Be2SiAs2I2 [P-4m2], (001) facet / HSE06, with the vacuum from r2SCAN+rVV10 / ionisation energy calculated with HSE06 5.65 eV / EA (HSE06, most stable surface) 3.88 eV
Au2HfAl [Fm-3m] / r2SCAN+rVV10 / volume per atom 18 Å³/atom
Ba2CaScSi2 [P-4m2] / PBE / volume per atom 31 Å³/atom
threefold vacancy beside Sn in HfO2 at Δμ(O) = −3 eV / VASP (PBEsol, Makov-Payne) (remark: Fermi level 2 eV below the conduction edge) / energy of formation 1.77 eV